Ni3TiSi8 in R-3m, point defect Pd_Ni (site 2 of 2), substituted fraction x = 1/12 | r2SCAN+rVV10 | density of states within about 0.4 eV of the Fermi energy: 0.357 states/eV per atom
Zr2B in R3m, (11-20) slab, 4.8-Å-thick slab | DFT (PBEsol) (remark: doubtful: the cells may differ in a second way, such as a distortion that only some of them made, so their differences needn't come from the stated change) | density of states within about 0.2 eV of the Fermi energy: 1.145 states/eV per atom
Sn3Mg4Ba2Ge in P-4m2, point defect V_Sn^× (5-fold site), simulation box of 30 atoms | DFT (r2SCAN) | density of states within about 0.4 eV of the Fermi energy: 0.178 states/eV per atom
CeCuOS in P4/nmm, (100) surface, 5.8 Å film | DFT (PBEsol) | density of states within about 0.2 eV of the Fermi energy: 1.646 states/eV per atom | spin polarization near EF: 92.29 % | highest spin moment of any atom: 0.780 μ_B
InGaPSb in P3m1, (11-20) surface, 6.3 Å film | PBEsol+D3(BJ) (remark: doubtful: it includes the strain energy of another functional's geometry) | surface formation energy: 0.62 J m-2
HgCuAgSiS4 in I-4 | r2SCAN+D3(BJ)-ATM | formation enthalpy: -0.51 eV/atom
Fe3W2Si in P6_3/mmc | v2-sregTM | density of states within about 0.4 eV of the Fermi energy: 0.861 states/eV per atom | spin polarization near EF: -29.39 % | highest spin moment of any atom: 1.568 μ_B
CuNi in C2/m, (0 0 1) slab, 17.0-Å-thick slab | DFT (r2SCAN) (remark: doubtful: it includes the strain energy of another functional's geometry) | surface formation energy: 2.03 J m-2
GaAl2In3Sb6 in P31m | MACE-MPA-0 (machine-learned potential) | K0: 44 GPa
HfZr2O in C2/c | DFT (PBEsol) | formation enthalpy: -1.48 eV/atom
SnPt2Y, slab cut parallel to the (10-10) plane, ca. 12 Å thick, outermost platinum exchanged for gold | optPBE-vdW | work function φ: 3.96 eV
ordered Hg0.25Zn0.75S in P3m1, (11-20) slab, 5.8-Å-thick slab | hybrid DFT (HSE06) | electron affinity χ: 3.60 eV
Co2Al5 in P63/mmc, Ge substituting for Al (next to 10 Al and 3 Co), 1 in 20 | hybrid DFT (HSE06) | substitutional energy: 0.76 eV
WHfSi in Pnma, point defect Al_Si, substituted fraction x = 1/8 | DFT (r2SCAN) | substitutional energy: 1.02 eV
NiRuHfSi2 in I-4m2, (1 0 0) slab, 5.7-Å-thick slab | DFT (r2SCAN) | surface formation energy: 2.46 J m-2
CoZr2Si in Pmc2_1, (0 1 0) slab, 15.9-Å-thick slab | DFT (PBEsol) | density of states within about 0.2 eV of the Fermi energy: 1.096 states/eV per atom